Simulation summary

Calculations on an amorphous HfO₂ layer between TaN(001) electrodes (int. 2) with DFT-r2SCAN (remark: one small model of the interface; the same calculation in HSE06 failed its lab check on electron barriers) yield a barrier for holes between the metal Fermi level and the oxide valence band edge of 3.67 eV.

With DFT-PBEsol, we obtain for a stack of amorphous SiO2 between Pt(111) electrodes (interface 1) (remark: one small model of the interface; the same calculation in HSE06 failed its lab check on electron barriers) a barrier for holes between the metal Fermi level and the oxide valence band edge of 2.49 eV.

Calculations on a stack of monoclinic ZrO2(010) between TiN(001) electrodes with 5.5 more O per nm² (int. 1) with DFT-r2SCAN (remark: one small model of the interface; the same calculation in HSE06 failed its lab check on electron barriers) yield a barrier for holes between the metal Fermi level and the oxide valence band edge of 2.76 eV.

Calculations on a stack of monoclinic HfO2(010) between W(110) electrodes with 5.6 more O per nm² (int. 1) with LAK (remark: one small model of the interface; the same calculation in HSE06 failed its lab check on electron barriers) yield a barrier for holes between the metal Fermi level and the oxide valence band edge of 3.62 eV.